In₂MgCs₄As₄ (space group Pccm, No. 49)
functional: DFT-r2SCAN
volume: 38 Å³/atom

Pb₂AgBa₂AsTe₃ (space group P6̄m2, No. 187)
functional: r²SCAN+rVV10
net moment: 0.0 μB/atom

Zr₂HfCTe (space group Cmcm, No. 63)
functional: DFT-r2SCAN
energy of formation: -0.9 eV/atom

CuLiO₂ (space group P1̄, No. 2), treated as non-magnetic
functional: r²SCAN+U+rVV10
density: 4.50 g/cm³

Co₄YB₄ (space group P4₂/n, No. 86)
functional: DFT-r2SCAN
remark: the magnetic order is undecided
net moment: 0.0 μB/atom

V₁₅BaF₄₈ (space group P1̄, No. 2)
functional: r²SCAN+U
density: 3.64 g/cm³
energy above competing phases: 36 meV/atom

Ga₂ZnCu₃Ni₈Ge₅ (space group Amm2, No. 38)
functional: DFT-r2SCAN
bulk modulus: 156 GPa

Na3Sr24Ca46P47 (space group P31m)
functional: a learned potential, on a structure that the potential relaxed and DFT didn't
volume by a learned potential, on a structure that it relaxed and DFT didn't: 28.31 Å³ per atom
formation energy by a learned potential, on a structure that it relaxed and DFT didn't: -1.235 eV per atom
energy above rivals by a learned potential, on a structure that it relaxed and DFT didn't: 28 meV per atom

defect chalcopyrite zinc indium selenide, Cu on the Zn site
functional: the study of a defect (r²SCAN+rVV10, against HSE06's band edges, with one trapped carrier's self-interaction removed)
defect's formation energy in mid-gap, under the growth that favours it: 0.26 eV

Mo₂KO₅(001) surface (space group Pnma, No. 62)
functional: DFT-r2SCAN
surface energy: 0.2 J/m2

Mg6V2O9 (space group R-3)
functional: DFT-r2SCAN
energy of formation: -2.8 eV/atom

Tl₂Ta₃C₂ (space group P6₃/mmc, No. 194)
functional: DFT-r2SCAN
energy of formation: -0.3 eV/atom